First-principles data

r2SCAN+rVV10 gives rhombohedral Sc2BiAs [R-3m, No. 166] a magnetic moment per atom of 0.0 μ_B/atom.

r2SCAN+rVV10 gives tetragonal CdIn2GeP4 [I-42m, No. 121] a magnetic moment per atom of 0.0 μ_B/atom.

r2SCAN+D4 gives Sc4GeTe4 [P-3m1] a magnetic moment per atom of 0.0 μ_B/atom.

DFT-PBEsol predicts that monoclinic CuSn2As3 [Cc, No. 9] has a magnetic moment per atom of 0.0 μ_B/atom.

vdW-DF3-opt2 predicts that rhombohedral InGeTe [R-3m, No. 166] has a magnetic moment per atom of 0.0 μ_B/atom.

DFT-r2SCAN gives orthorhombic Mg2TiIn4 [Cmmm, No. 65] a magnetic moment per atom of 0.0 μ_B/atom.

r2SCAN+U gives cubic MgMnCr4O8 [F-43m, No. 216] a magnetic moment per atom of 0.0 μ_B/atom.

DFT-r2SCAN predicts that Al3Si [Pm-3m] has a magnetic moment per atom of 0.0 μ_B/atom.

rev-vdW-DF2 gives Y3C [Immm] a magnetic moment per atom of 0.0 μ_B/atom.

r2SCAN+rVV10 predicts that trigonal CaAg2S2 [P-3m1, No. 164] has a magnetic moment per atom of 0.0 μ_B/atom.

DFT-HSE06 gives Ca3In2O6 [Pbam] a magnetic moment per atom of 0.0 μ_B/atom.

DFT-r2SCAN predicts that trigonal Fe6Ga2Al [P-3m1, No. 164] has a magnetic moment per atom of 1.7 μ_B/atom.

DFT-r2SCAN gives cubic CdCr4Se8 [F-43m, No. 216] a magnetic moment per atom of 0.8 μ_B/atom.

r2SCAN+rVV10 gives triclinic SbAs3Se6 [P-1, No. 2] a magnetic moment per atom of 0.0 μ_B/atom.

DFT-r2SCAN predicts that Fe8Ir [I4/mmm] has a magnetic moment per atom of 2.5 μ_B/atom.

DFT-r2SCAN gives tetragonal Mn11Pd21 [P4/mmm, No. 123] a magnetic moment per atom of 0.7 μ_B/atom.

r2SCAN+rVV10 predicts that orthorhombic GeAs2O5 [Pnma, No. 62] has a magnetic moment per atom of 0.0 μ_B/atom.

r2SCAN+rVV10 predicts that tetragonal Sc2BiO [P4/nmm, No. 129] has a magnetic moment per atom of 0.0 μ_B/atom.

DFT-r2SCAN gives SmCdGa [P-62m] (remark: 4f moments left out) a magnetic moment per atom of 0.0 μ_B/atom.

DFT-r2SCAN gives tetragonal LiAuO2 [I4_122, No. 98] a magnetic moment per atom of 0.0 μ_B/atom.

DFT-r2SCAN gives orthorhombic Y4Zn3Ga [Pmm2, No. 25] (remark: the magnetic order is undecided) a magnetic moment per atom of 0.2 μ_B/atom.

DFT-HSE06 predicts that orthorhombic K3AsSe4 [Pnma, No. 62] has a magnetic moment per atom of 0.0 μ_B/atom.

DFT-HSE06 predicts that monoclinic Li4Ti3Sn2O12 [C2/c, No. 15] has a magnetic moment per atom of 0.0 μ_B/atom.

r2SCAN+rVV10 gives orthorhombic MgNiGe [Pnma, No. 62] a magnetic moment per atom of 0.0 μ_B/atom.